DFT results

- trigonal Mg₃Nb₆O₁₁ (P-3m1), tantalum atom occupying a niobium lattice site, 1/12 substitution: HISS theoretical widest gap near the Fermi level 1.593 eV, theoretical gap between filled and empty levels 1.593 eV
- cubic Ti₂Ni (Fd-3m), indium atom occupying a titanium lattice site (6-fold site), 1/16 substitution: DFT (PBEsol) substitution energy 0.6 eV
- trigonal Y₃Ag₃Si₂Ge (P31m), antimony atom occupying a silicon lattice site, 1/6 substitution: rSCAN density of states within about 0.4 eV of the Fermi level 0.199 states/eV per atom
- LaPdGeP (P4/nmm), (100) surface, 8.3 Å film: DFT (PBEsol) density of states within about 0.2 eV of the Fermi level 0.497 states/eV per atom
- monoclinic In₂Al₅As₅Sb₂ (Cm), neutral vacant antimony site (site 2 of 2), 42-atom supercell: AM05 (remark: doubtful: the moment doesn't fit the electron count, so bands are partly filled on this k-mesh) net spin moment of the cell 0.863 μB, largest spin moment on one atom 0.044 μB
- tetragonal TiRu₅Si₄(1 1 0) (P4/mmm), 8.3 Å thick: SOGGA density of states within about 0.2 eV of the Fermi level 0.474 states/eV per atom
- InGa5As3Sb3 (Pmm2), neutral Sb vacancy (site 3 of 3), 24-atom cell: MS0 (remark: doubtful) net spin moment of the cell 0.424 μB, largest spin moment on one atom 0.039 μB
- YCuSi (P-6m2), neutral Cu-on-Y antisite, 36-atom cell, from the pure elements: DFT (r2SCAN) defect formation energy 4.2 eV
- CdInAsS (R3m): DFT (r2SCAN) mean electron mass 0.06 electron masses
- orthorhombic GaAlSb₂ (Pmm2), lead atom occupying a gallium lattice site (site 3 of 3), 1/6 substitution: hybrid DFT (HSE06) theoretical widest gap near the Fermi level 0.462 eV, theoretical gap between filled and empty levels 0.000 eV
- orthorhombic Hf₃CoPt₂Ge₃ (Amm2): DFT (r2SCAN) density of states within about 0.4 eV of the Fermi level 0.527 states/eV per atom, energy of mixing from HfPtGe and HfCoGe in the P-62m structure 6.558 meV/atom
- monoclinic Ni₃CuSn₃(0 1 0) (Cm), 6.1 Å thick: MACE-MPA-0 (machine-learned potential) surface energy 0.9 J/m²
- monoclinic Y₆CSe₅ (C2/m): DFT (LDA) density of states within about 0.4 eV of the Fermi level 0.414 states/eV per atom
- rhombohedral V₂Pd₂C (R-3m): HSE12s theoretical band gap 0.0 eV
- cubic Sc₆ZrS₈ (Fm-3m): hybrid DFT (HSE06) density of states within about 0.4 eV of the Fermi level 0.403 states/eV per atom
- orthorhombic perovskite SrSnO₃ (Pnma), potassium atom occupying a strontium lattice site, 1/8 substitution: vdW-DF3-opt1 (remark: doubtful: it includes the strain energy of another functional's geometry) substitution energy 4.9 eV